HSE06 hybrid DFT predicts that a neutral platinum self-interstitial in zirconium platinum silicide (Zr₄PtSi) [No. 124] (24-atom cell, chemical potentials of the pure elements) (remark: doubtful: it includes the strain energy of another functional's geometry) has an E_f of 1.30 eV. r2SCAN meta-GGA gives Sr5Au2Ga [Fmmm] a cell parameter a of 11.85 Å, a unit-cell edge length b of 11.85 Å and a unit-cell parameter c of 15.52 Å. r2SCAN meta-GGA gives a neutral antimony-on-indium antisite defect (next to 3 As and 1 Sb) in In₃Al₃As₄Sb₂ [No. 8] (simulation box of 36 atoms) a computed maximum bandgap in the neighbourhood of the Fermi energy of 0.251 eV and a computed highest occupied to lowest unoccupied eigenvalue gap of 0.251 eV. r2SCAN meta-GGA gives a (100) slab of Ba-Pd-In compound Ba₃Pd₇In₂ (approximately 14 Å thick, indexed in the ordered unit cell, with Mg on the outermost In sites) (remark: doubtful: a label or description may not fit the structure that was computed) an E_vac − E_F of 3.18 eV. BLYP+D3(BJ) predicts that Cs₂GeBr₆ [No. 225] (remark: doubtful) has a harmonic mean of the directional hole effective masses of 1.545 m_0. DFT (PBEsol) predicts that aluminum-site indium (site 3 of 7) in gallium aluminum antimonide (GaAl₇Sb₈) [No. 156] (1 out of 21) has a substitution energy of 0.15 eV. HSE06 hybrid DFT gives carbon-site nitrogen (site 2 of 3) in Ti₆C₅F [No. 12] (1 out of 20) a substitution energy of -1.65 eV. optB88-vdW predicts that the neutral lanthanum vacancy in lanthanum nickel silver phosphide (La₂Ni₄AgP₃) [No. 115] (simulation box of 30 atoms) has an electronic DOS in a window of about ±0.4 eV centered on the Fermi energy of 0.592 states/eV per atom. rVV10 gives WVS₃Se [No. 44] an electronic DOS in a window of about ±0.4 eV centered on the Fermi energy of 0.234 states/eV per atom, a spin polarization near the Fermi level of -27.87 % and a maximum atom-resolved spin moment of 0.856 μ_B. r2SCAN meta-GGA gives the Ba-Au-Cu compound Ba₃Au₄Cu₂ [No. 12] a computed band gap of 0.00 eV. DFT (PBEsol) predicts that chlorine-site sulfur in Tl₂TiFCl₄ [No. 123] (1 out of 16) has a substitution energy of 0.81 eV. r2SCAN meta-GGA gives Ni5S7O [Cm] an E_form of -0.40 eV atom⁻¹. PET-OMAD-S (machine-learned potential) predicts that a neutral Y-on-Te antisite in Y5SnTe4 [I4/m] (30-atom cell, from the pure elements) has an E_f of 5.41 eV. DFT-LDA gives the (101) face of Ta-Au compound TaAu [No. 123] (t_film = 11.8 Å) an E_vac − E_F of 4.97 eV. DFT (PBEsol) gives a neutral Li vacancy in LiCu3MnSe4 [P-43m] (36-atom cell) an electronic DOS in a window of about ±0.4 eV centered on the Fermi energy of 0.439 states/eV per atom, a spin polarization near the Fermi level of 82.80 %, a net spin magnetic moment per cell of 11 μ_B and a maximum atom-resolved spin moment of 2.905 μ_B. MS-B86bl predicts that Sn substituting for Pt in L11 PtCu [R-3m] (25% Sn) has an electronic DOS in a window of about ±0.4 eV centered on the Fermi energy of 0.318 states/eV per atom.